{"compound": "2H-MoTe2", "space_group": "P63/mmc, no. 194", "method": "PBEsol", "directionally averaged hole effective mass (harmonic mean) [m_0]": 1.471}
{"compound": "monoclinic Mg3Zn3GaAl3O12", "space_group": "Cm, no. 8", "method": "PBE", "directionally averaged hole effective mass (harmonic mean) [m_0]": 1.822, "ΔE_mix vs. Cm Zn6GaAl3O12 and Cm Mg6GaAl3O12 [meV per atom]": -4.425}
{"compound": "GeTe", "system": "two-dimensional structure", "method": "LDA", "directionally averaged hole effective mass (harmonic mean) [m_0]": 0.077}
{"compound": "B2NP", "space_group": "R3m", "method": "LDA", "directionally averaged hole effective mass (harmonic mean) [m_0]": 0.305}
{"compound": "monoclinic Cu2InAlO4", "space_group": "C2/m, no. 12", "method": "PBE", "remark": "doubtful", "directionally averaged hole effective mass (harmonic mean) [m_0]": 3.056}
{"compound": "tetragonal CdTeMoO6", "space_group": "P-421m, no. 113", "method": "PBE+D3(BJ)", "directionally averaged hole effective mass (harmonic mean) [m_0]": 1.823}
{"compound": "NaLiAl2O4", "space_group": "C2/m", "method": "r²SCAN", "remark": "doubtful", "directionally averaged hole effective mass (harmonic mean) [m_0]": 2.422}
{"compound": "monoclinic MgZnI4", "space_group": "P2/m, no. 10", "system": "two-dimensional structure, 2-layer slab", "method": "rev-vdW-DF2", "directionally averaged hole effective mass (harmonic mean) [m_0]": 0.517}
{"compound": "Sn2Ge6S3Se5", "system": "sheet", "method": "LDA", "directionally averaged hole effective mass (harmonic mean) [m_0]": 0.210}
{"compound": "trigonal Mg3ZnSiGeO8", "space_group": "P3m1, no. 156", "method": "PBEsol", "remark": "doubtful", "directionally averaged hole effective mass (harmonic mean) [m_0]": 1.557}
{"compound": "orthorhombic SnSiO4", "space_group": "Pnc2, no. 30", "method": "r²SCAN", "directionally averaged hole effective mass (harmonic mean) [m_0]": 1.924}
{"compound": "orthorhombic BaSrHf2O6", "space_group": "Cmmm, no. 65", "method": "r²SCAN", "directionally averaged hole effective mass (harmonic mean) [m_0]": 1.556, "Hill shear modulus [GPa]": 103.8, "modulus of elasticity (Hill average) [GPa]": 257.4, "highest phonon frequency at q = 0 for the cell used in the calculation [cm⁻¹]": 801.4, "VRH Poisson's ratio": 0.240, "v_L (polycrystal) [km s⁻¹]": 6.191}
{"compound": "rhombohedral ZnCdSn2O6", "space_group": "R3, no. 146", "method": "PBE+D3(BJ)", "directionally averaged hole effective mass (harmonic mean) [m_0]": 2.648, "Hill shear modulus [GPa]": 42.60, "modulus of elasticity (Hill average) [GPa]": 115.9, "highest phonon frequency at q = 0 for the cell used in the calculation [cm⁻¹]": 596.9, "ΔE_mix vs. R-3 CdSnO3 and R-3 ZnSnO3 [meV per atom]": 8.186, "VRH Poisson's ratio": 0.361}
{"compound": "tetragonal Cs2AgInBrCl5", "space_group": "I4mm, no. 107", "method": "WC", "remark": "doubtful", "directionally averaged hole effective mass (harmonic mean) [m_0]": 0.539}
{"compound": "K2PdF6", "space_group": "Fm-3m", "method": "PBEsol", "remark": "doubtful", "directionally averaged hole effective mass (harmonic mean) [m_0]": 4.880}
{"compound": "PtAsF", "space_group": "P3m1", "method": "rev-vdW-DF2", "directionally averaged hole effective mass (harmonic mean) [m_0]": 0.375}